DFT results

a Si dangling bond (backed by three C) near the interface of SiO2 on 4H-SiC(1-100), 0.2 Å into the 4H-SiC from interface 1, total charge 0, reaction: Si• + HF → Si-F + H; HISS (remark: one path at one site in one model; the released atom ends up bonded, not free; a higher saddle may be missing; not checked against measurements); activation energy of the forward reaction 0.99 eV
tetragonal Ta4N3 (tantalum nitride) (No. 139), Pd in an interstitial position (Pd(i)), ordered-vacancy NaCl-type structure; optB86b-vdW on r²SCAN geometries (remark: not checked against measurements); solution energy of Pd relative to bulk Pd 4.45 eV
CH3CH2OH* on Mo(110) with C5H5 preadsorbed at 2.3 nm⁻², periodic surface cell of 1.75 square nanometres; rev-vdW-DF2; shortest O-Mo distance (adsorbate O, surface Mo) 2.40 Å; max. C-H bond length (adsorbate) 1.11 Å; adsorbate C–C bond length 1.51 Å; intramolecular C–O bond length of the adsorbed species 1.45 Å; intramolecular O–H bond length of the adsorbed species 1.00 Å
2×1-reconstructed Ge(001), otherwise H-terminated, reaction SnCl3* + H* → SnCl2* + HCl(g) (elimination from an adsorbed fragment; the group's Cl leaves with the other site's H) at the two atoms of one dimer (Ge-SnCl3 and Ge-H), 2.56 nm² simulation cell; HSE06-D3(BJ)//r²SCAN+rVV10 (remark: not checked against measurements; the surface rearranged as it relaxed); ΔE_rxn (separated products, best site found) 1.21 eV
reaction Sc(Me-amd)Cp2* → Sc(Me-amd)(Cp)* + (Cp)* on Al/Sc-terminated Al3Sc(111) precovered with 10.3 Sc per nm², 2.03 nm² cell, Me-amd: N,N'-dimethylacetamidinate; optB88-vdW//rev-vdW-DF2 (remark: the same calculation in rev-vdW-DF2 missed its lab check on clean surfaces' barriers; the program warned about an electronic state; an adsorbate's ring lies on the surface, and has nearly left its metal; an adsorbed state may be short-lived; it may split as it lands; the path may rise further; only an estimate, as no saddle converged); reaction barrier measured from the adsorbed reactant 0.08 eV
monoclinic Ga2O3, O vacancy defect next to Ti replacing Ga (VO–TiGa), with the Ga site 6-coordinated by O (⟨d⟩ = 2.00 Å) and the O site 4-coordinated by Ga (⟨d⟩ = 2.01 Å), net spin moment 1 μ_B at q = +2, 0 μ_B at q = +1, q = +1 metastable; DFT (r2SCAN) (remark: one charge is never the lowest (negative U); it has rearranged away from the named sites; the pair isn't bound at some charges; this method missed its lab check); (+1/+2) double donor level above the valence band 1.16 eV; (+1/+2) double donor level below the conduction band 1.86 eV
amorphous Ga-Zn oxide (Ga:Zn = 1:2), O atom (bonded to 2 Ga and 1 Zn; 2.92 Å from the defect) at interstitial H (charge -1; as H on metal; nearest metals Zn at 1.6 Å, Zn at 1.7 Å, Ga at 2.5 Å, Zn at 2.9 Å and Zn at 2.9 Å); LAK on r²SCAN geometries (remark: such values missed their lab check; a learned potential made the glass; usually not the lowest form at this charge; includes a lasting rearrangement of the glass); ¹⁷O quadrupolar coupling constant C_Q 4.98 MHz
wurtzite GaN (No. 186), N vacancy defect next to O replacing N (VN–ON), charge +1, spin 1/2, about Cs symmetry, nucleus: N with 4 Ga at 1.94 to 1.95 Å, 3.73 Å from the atom with the most spin, mean of 2 alike; hybrid DFT (HSE06); smallest-magnitude principal value of the ¹⁴N hyperfine tensor 11.6 MHz; ¹⁴N A-tensor eigenvalue of intermediate magnitude 11.7 MHz; ¹⁴N hyperfine A-tensor eigenvalue with the largest absolute value 16.0 MHz; core-polarization contribution to the ¹⁴N isotropic hyperfine coupling constant -1.17 MHz
orthorhombic HfO2 (hafnium oxide) (No. 29), W replacing Hf (WHf), charge +1, spin 1/2, about C1 symmetry, nucleus: W with 7 O at 1.93 to 2.20 Å, part of the defect and with the most spin; r²SCAN on HSE06 geometries (remark: the electron may be partly the host's own); spin density integrated over the atom's Voronoi cell 0.741 electrons
charge-compensated Y-doped tetragonal HfO2 (P42/nmc) with Y on 12.5% of cation sites and vacancies on 3.12% of O sites, Hf28Y4O62 SQS supercell, one configuration, matched to the polar phase's (001) plane at +2% biaxial strain, own lowest-energy orientation; DFT (LDA) (remark: not checked against measurements; the tetragonal cell is distorted, and is tetragonal only on average); ε∞ (mean) 4.91
solid Mn(C7H11)(PMe3)(CO)2 (C7H11 has SMILES C=C(C)[CH-]C(=C)C), crystalline molecular solid, Pnma symmetry, primitive-cell Z = 4; r²SCAN-D4//rev-vdW-DF2 (remark: the same calculation in rev-vdW-DF2 missed its lab check on differences between like compounds); vibrationless sublimation energy Δ_subE at 0 K 102.9 kJ/mol; molar sublimation enthalpy Δ_subH_m(298 K) 96.8 kJ/mol; D4 dispersion contribution to the static sublimation energy 65.1 kJ/mol
bimolecular gas-phase exchange WH(O)2Cl + AlH3 → WH2(O)2 + AlH2Cl; PW6B95-D3(BJ)//ωB97X-D3(BJ) (remark: not checked against measurements); 298 K enthalpy of the transition structure for elementary step 1 of 2 on the singlet PES relative to infinitely separated reactants -88.4 kJ/mol
the reaction SiH3N(CH3)2* → N(CH3)2* + SiH3* on Si-terminated CoSi2(111) precovered with 3.4 acac per nm², 1.49 nm² cell, acac: acetylacetonate; optB88-vdW//rev-vdW-DF2 (remark: the same calculation in rev-vdW-DF2 missed its lab check on clean surfaces' barriers; the layer has a lower arrangement that the search missed; the surface itself rearranges; counts from the reactant's rearranged layer; the top may be too high, as its layer is in a higher form than the reactant's); apparent activation barrier, referenced to the gas-phase reactant 1.23 eV
Sn(HSO4)(H2O)4⁺ (aq), roughly square pyramidal, singlet, ligand bound by 1 sulfuryl O, protonated at sulfuryl O; ligand, in any protonation state: sulfate; ωB97M-V/SMD//B3LYP-D4 with no outer waters; HOMO energy -10.305 eV; LUMO level (possibly a diffuse orbital) 0.475 eV; ΔG_solv (implicit solvent) -503.8 kJ/mol; total dipole moment (COM origin) 26.67 D
gallium zinc oxide (amorphous, 5 Ga per 1 Zn), Ga atom (bonded to 5 O; to 4 O without the defect; 3.62 Å from the defect) at an O vacancy holding one H (charge +1; as H on metal; the missing O was bonded to 3 Ga; nearest metals Ga at 1.7 Å, Ga at 1.8 Å, Ga at 2.6 Å, Ga at 3.3 Å and Ga at 3.4 Å); HSE06 on r²SCAN geometries (remark: such values missed their lab check; a learned potential made the glass; includes a lasting rearrangement of the glass); ⁷¹Ga C_Q -21.7 MHz
clean (0001) surface of ruthenium, band of the C-H stretch of CH bonded to two C (one mode per cell) at the reacting site before the step C5H5* + H* → CpH (earlier: CpH dissociates at a bond to H), slab model with a cell area of 1.0 nm²; rev-vdW-DF2; mean length of the bonds involved in the stretch 1.103 Å
pristine RuAl(110), C atom (bonded to H, 2 C and Co, and to Ru of the surface) of intact adsorbed CoCp2, coverage 1.00 × 10¹⁴ cm⁻²; RPBE ΔSCF on r²SCAN+rVV10 geometries (remark: its lab check passed, but had no case like this; partly dissociated, with a bond stretched by over 18%; may be in another magnetic state; at best metastable, as a reacted form is lower); C 1s binding energy (referenced to the Fermi level, calibrated to one measured line) 284.20 eV
4H-SiC (No. 186), Ta replacing C (TaC), 4H structure, Ta displaced from the quasi-cubic C site on relaxation, defect charge +2, 1 unpaired spin, no electron-phonon scattering, defect density 1e20 cm^-3, orientationally averaged; HSE06 (partly with r²SCAN force constants) + T-matrix and Boltzmann transport (remark: the same calculation in r2SCAN missed its lab check on dopants that give free carriers; the defect's scattering is probably a little low; leaves out scattering by the defect's spin or reorientation; from a small supercell, whose images affect the defect strongly); kL (T = 300 K, boundary scattering length 20 nm) 20.3 W m-1 K-1; kL (T = 300 K, boundary scattering length 100 nm) 35.3 W m-1 K-1; kL (T = 300 K, boundary scattering length 1000 nm) 49.0 W m-1 K-1
amorphous In-Ga-Zn oxide (In:Ga:Zn = 1:1:4), Zn atom (neighbours O at 1.91, 2.03 and 2.04 Å; H at 1.73 Å; nearest metal In at 3.13 Å; 1.58 Å from the defect) at an O vacancy holding one H (charge 0; as H on metal; the missing O was bonded to 1 In and 2 Zn; nearest metals Zn at 1.6 Å, In at 2.1 Å, In at 2.5 Å, Ga at 3.0 Å and Zn at 3.0 Å); HSE06 on r²SCAN geometries (remark: a learned potential made the glass; this form is never the stable one in HSE06); s-like net spin within the atom's PAW radius -0.002 electrons; atomic p spin population (PAW sphere) 0.003 electrons; d-orbital spin population in the atom's PAW sphere 0.006 electrons
decomposition of N(CH3)2* to CH3NCH2* + H* over silicon-terminated NbSi2(10-12) with preadsorbed carbon (5.9 atoms/nm²), periodic surface cell of 1.53 square nanometres; RPBE//rev-vdW-DF2 (remark: the surface itself rearranges; the layer rearranges into a lower form than its reference; the layer has a lower arrangement that the search missed; counts from the reactant's rearranged layer; the top may be too high, as its layer is in a higher form than the reactant's; the search may have missed a lower arrangement of the layer; the layer is metastable; a lower path, on which other bonds change too, may exist; the barrier may be too low, as DFT didn't follow the whole path); reaction barrier measured from the adsorbed reactant 1.49 eV
indium zinc oxide (amorphous, 2 In per 1 Zn), Zn atom (bonded to 4 O; 2.93 Å from the defect) at interstitial H (charge -1; as H on metal; nearest metals Zn at 1.6 Å, Zn at 1.8 Å, Zn at 2.9 Å, In at 2.9 Å and In at 3.1 Å); HSE06 on r²SCAN geometries (remark: such values missed their lab check; a learned potential made the glass; usually not the lowest form at this charge); ⁶⁷Zn quadrupole coupling constant (C_Q) -10.7 MHz
wet-chemical oxidation of silicon by an aqueous NH3/H2O2 mixture as modeled at the Si-Si bond of the SiF3-SiH3 cluster, 3 additional explicit waters, 1 M preassociated etchant, alternative (not the lowest) path, multistep oxidation; r²SCAN-D4/SMD//B3LYP-D4 (remark: this method missed its lab check); Δ‡G at 25 °C (greatest increase from the reactants or any preceding local minimum) 31.1 kJ/mol
an O vacancy in amorphous In-Hf oxide (In:Hf = 5:1), mean over sites, Fermi level at the conduction band minimum, against ½O2; HISS (remark: a learned potential made the glass; not checked against measurements; some of its traps are shallow in r2SCAN, and may ionise in a larger cell); E^f (q = 0) 3.88 eV
m-phase HfO2 (P21/c) containing aluminum at 6.25% and tungsten at 3.12% of all cations, fully relaxed, single Hf29Al2WO64 SQS; r²SCAN+rVV10 (remark: not checked against measurements); BH 201 GPa; G_VRH 96 GPa
silver (111) surface, bare before adsorption, with 1.2 × 10¹⁴ Br atoms/cm² adsorbed, removal of one surface atom as Ag(g), in-plane supercell area: 0.86 nm2; RPBE//r²SCAN+rVV10 (remark: not checked against measurements; an upper bound); ΔE_rem (minimum over sites found, any ligands supplied by the surface) 2.30 eV
hexagonal La2O3, C replacing O (CO), net magnetization 1 μB (q = +1), 2 μB (q = 0), metastable geometry for q = +1; HISS (remark: one charge is never the lowest (negative U); a lower electronic state was found; such values missed their lab check); E(q = +1, Req of q = 0) − E(q = +1, Req of q = +1) 0.81 eV; Huang-Rhys parameter for charge state +1, from the relaxed geometry of charge state 0 26; effective vibrational quantum ħΩ at charge +1 along the generalized coordinate Q between charge states +1 and 0 24 meV; E(q = 0, Req of q = +1) − E(q = 0, Req of q = 0) 0.83 eV; Huang-Rhys parameter for charge state 0, from the relaxed geometry of charge state +1 26; effective vibrational quantum ħΩ at charge 0 along the generalized coordinate Q between charge states +1 and 0 25 meV
amorphous In-Ga-Zn-O (In:Ga:Zn = 2:1:3), O atom (bonded to 1 Ga and 2 Zn; to 1 In, 1 Ga and 2 Zn without the defect; 3.07 Å from the defect) at two interstitial H from a split H2 (charge 0; as one H on metal and a hydroxyl; the metals nearest to either H are Zn at 1.7 Å, Zn at 1.8 Å, Zn at 2.2 Å, In at 2.6 Å and In at 2.8 Å); HSE06 on r²SCAN geometries (remark: such values missed their lab check; a learned potential made the glass); ¹⁷O quadrupolar coupling constant C_Q 2.02 MHz
bixbyite In2O3 (Ia-3), F on O's site next to a vacancy of In, on the In site with 6 O neighbours at a mean 2.19 Å, net spin 1 μB at charge +1 and 0 μB at charge 0; HISS (remark: one charge is never the lowest (negative U); such values missed their lab check); E_abs for electron photoemission to the conduction band from q = 0 (vertical) 2.78 eV
gadolinium-doped HfO2 in the polar Pca2_1 phase, Gd on 6.25% of cation sites with compensating V_O on 1.56% of O sites, Hf30Gd2O63 SQS supercell, one configuration, matched to the polar phase's (001) plane at +1% biaxial strain, own lowest-energy orientation; HSE06 on r²SCAN+rVV10 geometries (remark: not checked against measurements; 4f levels left out); highest occupied level relative to that of the polar Pca2_1 film, aligned at the anions -0.01 eV; anion-aligned conduction band edge, with the polar Pca21 film's conduction band edge as zero 0.02 eV
otherwise clean (10-10)-oriented InN surface, reaction OH* + H* → O* + H2(g) (elimination from an adsorbed fragment; the group's H leaves with the other site's H) at two bonded surface atoms (In-OH and N-H), 1.61 nm² simulation cell; transition-state theory on HSE06-D3(BJ)//r²SCAN+rVV10 (remark: not checked against measurements; a spin crossing wasn't calculated; the surface rearranged as it relaxed; this method's largest rise lies between other states); log10 of the rate constant in s⁻¹ from the start of the path at 400 °C -24.4; log10 of the rate constant in s⁻¹ from the start of the path at 550 °C -17.5; log10 of the rate constant in s⁻¹ from the start of the path at 700 °C -12.7
amorphous In-Ga-Zn-O (In:Ga:Zn = 1:4:1), Ga atom (bonded to 4 O; 3.01 Å from the defect) at an O vacancy holding one H (charge -1; as H on metal; the missing O was bonded to 1 In, 1 Ga and 2 Zn; nearest metals Zn at 1.9 Å, Zn at 2.0 Å, Ga at 2.2 Å, In at 2.2 Å and Ga at 3.4 Å); DFT (r2SCAN) (remark: not checked against measurements; a learned potential made the glass; metals trap two of the electrons, and in HSE06 such forms are almost never as stable as charge +1; includes a lasting rearrangement of the glass; without the cell's charged background, about 0.2 eV higher per unit of positive charge; with the core hole its sign may differ); ΔEB(Ga 1s, initial state) with respect to the pristine-film Ga average 0.10 eV; change in the atom's initial-state Ga 1s binding energy on introducing the defect 0.12 eV
clean InAs(110), neutral Be atom on In's site, 1.57 nm² cell; r²SCAN+rVV10; mean Be–host bond length with Be in the top atomic layer 2.24 Å; average bond length between Be in the second atomic layer and its host neighbors 2.30 Å; average bond length between Be in the third atomic layer and its host neighbors 2.32 Å; ⟨d(Be–host)⟩, layer 4 2.33 Å; mean Be-host bond distance (Be in the 6th atomic layer) 2.33 Å